Computed values

Eu3Bi2S4F4 in No. 139 by r2SCAN+rVV10 → cell volume per atom 20 Å³/atom
Ni3InAl2 in No. 123, interstitial Ni diffusion, path: the easiest that leads in all three directions by r2SCAN on a learned potential's paths → energy barrier for 3D migration 0.98 eV
NbCo2B in No. 14, (010) facet, terminated by 2 Co over NbB by r²SCAN → site-projected magnetic moment of the outermost Co atoms 1.38 μB
K2MgH4 in No. 139, Mg-site vacancy, reservoirs: phases into which the host would decompose by r2SCAN with HSE06 band edges → defect formation energy ΔH_D,q (q = +2, E_F = E_V) -0.91 eV, defect formation energy ΔH_D,q (q = +1, E_F = E_V) 1.85 eV, defect formation energy ΔH_D,q (q = 0, E_F = E_V) 2.63 eV, defect formation energy ΔH_D,q (q = -2, E_F = E_V) 8.55 eV
YAG (Y3Al5O12) in No. 230, N atom occupying an O lattice site, at the chemical potential limit most favorable to the defect by r2SCAN with HSE06 band edges → formation energy (E_F = E_g/2) 2.13 eV
Cu2InGaS4 in No. 82, (102) facet, terminated by S over Cu2InGaS2, from the bulk band edges by HSE06 → electron affinity 4.3 eV
Cu2CdSiTe2S2 in Fmm2, F on Te's site, in the growth that favours it most by r2SCAN with HSE06 band edges → defect formation energy ΔH_D,q (q = +1, E_F = E_V) 0.68 eV, defect formation energy ΔH_D,q (q = -1, E_F = E_V) 2.58 eV
Sc2S3 in No. 70, Hf atom occupying a Sc lattice site, 16g site at (0.12, 0.12, 0.04), under growth conditions most favorable to the defect by r2SCAN with HSE06 band edges (remark: further charges may be stable) → formation energy (E_F = E_g/2) -0.93 eV
MgW0.25Mo0.75O4 in P2/c, random alloy by HSE06 → theoretical fundamental gap including spin–orbit effects 4.07 eV, theoretical minimum direct band gap 4.07 eV, theoretical bowing constant of the band gap 0.66 eV
Ba4Si2Te5Se3 in No. 1, (100) facet, terminated by a half-occupied layer of Se over Ba2SiTe2 and TeSe, from the bulk band edges by r2SCAN+rVV10 → ionization potential 5.3 eV
MgAl2O4 spinel in Fd-3m, Mg on Al's site by HSE06 (remark: further charges may be stable) → (0/+1) charge transition level above the VBM 0.55 eV, donor ionization energy (0/+1) 6.62 eV, acceptor ionization energy (-1/0) 0.77 eV, (-1/0) charge transition level below the CBM 6.41 eV
Nd2BiO2 in No. 139 by r²SCAN → heat of formation -2.8 eV per atom
tolovkite (IrSbS), interstitial S diffusion, path: the easiest by HSE06 on a learned potential's paths → barrier height for migration 1.17 eV
CoNi3Si4 in P21/m, dilute Sb solute by r²SCAN (remark: it replaces Si; with a chemical potential of -0.31 eV for the replaced atom) → solution energy referenced to the solute's elemental chemical potential 1.22 eV
Bi2ScGaO6 in P21/c, Bi vacancy, in the growth that favours it most by r2SCAN with HSE06 band edges → formation energy (E_F = E_g/2) -0.82 eV
VWO4 in Cmmm, (010) surface, ending in O over VWO2 by r²SCAN → E_surf 0.9 J m-2